Calculated properties

gamma-Li3PS4 by r²SCAN → field gradient Vzz (P) -0.183 ×10²¹ V/m², field gradient's asymmetry (P) 0.47
Ca3P2Pd4Sn2 [#164] by r²SCAN → field gradient Vzz (Sn) -4.03 ×10²¹ V/m², field gradient's asymmetry (Sn) 0.00, field gradient Vzz (P) -0.13 ×10²¹ V/m², field gradient's asymmetry (P) 0.00
CrF6NaSr [#14] by r2SCAN+U → field gradient Vzz (Na) 1.41 ×10²¹ V/m², field gradient's asymmetry (Na) 0.51, quadrupole coupling size (Na) 3.54 MHz, highest NQR line (Na) 1.85 MHz, field gradient Vzz (Sr) 5.03 ×10²¹ V/m², field gradient's asymmetry (Sr) 0.32
La2Y4Ge3O2 [I4/mmm] by r²SCAN → field gradient Vzz (O) 0.72 ×10²¹ V/m², field gradient's asymmetry (O) 0.00, quadrupole coupling size (O) 0.443 MHz, highest NQR line (O) 0.133 MHz
As3C3Nb2Ta4 [#15] by r²SCAN → field gradient Vzz (Nb) 1.06 ×10²¹ V/m², field gradient's asymmetry (Nb) 0.96, quadrupole coupling size (Nb) 8.18 MHz, highest NQR line (Nb) 1.25 MHz
Rb4InI5 [I4] by r2SCAN+rVV10 → field gradient Vzz (Rb) -0.62 ×10²¹ V/m², field gradient's asymmetry (Rb) 0.55, quadrupole coupling size (Rb) 2.01 MHz, highest NQR line (Rb) 1.06 MHz, field gradient Vzz (In) -1.77 ×10²¹ V/m², field gradient's asymmetry (In) 0.00
AuLaSrTe3 [#11] by r2SCAN+rVV10 → field gradient Vzz (Sr) -2.74 ×10²¹ V/m², field gradient's asymmetry (Sr) 0.75, quadrupole coupling size (Sr) 20.2 MHz, highest NQR line (Sr) 3.21 MHz, field gradient Vzz (La) -2.32 ×10²¹ V/m², field gradient's asymmetry (La) 0.35
In2LaS4 [#63] by r²SCAN → field gradient Vzz (La) -10.6 ×10²¹ V/m², field gradient's asymmetry (La) 1, quadrupole coupling size (La) 52.6 MHz, highest NQR line (La) 10.1 MHz, field gradient Vzz (In) -8.63 ×10²¹ V/m², field gradient's asymmetry (In) 0.15
Al2IrMn2Ni2Pt [#115] by r²SCAN → field gradient Vzz (Mn) 0.70 ×10²¹ V/m², field gradient's asymmetry (Mn) 0.99, quadrupole coupling size (Mn) 5.59 MHz, highest NQR line (Mn) 1.48 MHz, field gradient Vzz (Al) -0.53 ×10²¹ V/m², field gradient's asymmetry (Al) 0.84
C10H8Br2CdCl2N2 [#14] by r2SCAN+rVV10 → field gradient Vzz (N) -7.22 ×10²¹ V/m², field gradient's asymmetry (N) 0.23, quadrupole coupling size (N) 3.57 MHz, highest NQR line (N) 2.88 MHz, field gradient Vzz (Cd) -4.85 ×10²¹ V/m², field gradient's asymmetry (Cd) 0.29
Au2Te4Tl2U [#12] by r2SCAN+rVV10 → field gradient Vzz (Tl) 5.30 ×10²¹ V/m², field gradient's asymmetry (Tl) 0.29
AtCl4K [#140] by r2SCAN+rVV10 → field gradient Vzz (Cl) 20.9 ×10²¹ V/m², field gradient's asymmetry (Cl) 0.02, quadrupole coupling size (Cl) 41.3 MHz, highest NQR line (Cl) 20.6 MHz
O6RhSrY2 [#14] by r²SCAN → field gradient Vzz (Y) -10.5 ×10²¹ V/m², field gradient's asymmetry (Y) 0.80, field gradient Vzz (Sr) -13.3 ×10²¹ V/m², field gradient's asymmetry (Sr) 0.59, quadrupole coupling size (Sr) 98.2 MHz, highest NQR line (Sr) 15.9 MHz
La5PdCu2 [I4/mcm] by r²SCAN → field gradient Vzz (Pd) -7.33 ×10²¹ V/m², field gradient's asymmetry (Pd) 0.00, quadrupole coupling size (Pd) 117 MHz, highest NQR line (Pd) 35.1 MHz, field gradient Vzz (Cu) 5.44 ×10²¹ V/m², field gradient's asymmetry (Cu) 0.33
CaO7Ti2Zn2 [#44] by r²SCAN → field gradient Vzz (Ca) 1.41 ×10²¹ V/m², field gradient's asymmetry (Ca) 0.85, quadrupole coupling size (Ca) 1.39 MHz, highest NQR line (Ca) 0.276 MHz, field gradient Vzz (Zn) -4.66 ×10²¹ V/m², field gradient's asymmetry (Zn) 0.96
Ga2Pt8Si [#12] by r²SCAN → field gradient Vzz (Ga) 7.49 ×10²¹ V/m², field gradient's asymmetry (Ga) 0.43, quadrupole coupling size (Ga) 31.0 MHz, highest NQR line (Ga) 16.0 MHz, field gradient Vzz (Si) -1.30 ×10²¹ V/m², field gradient's asymmetry (Si) 0.32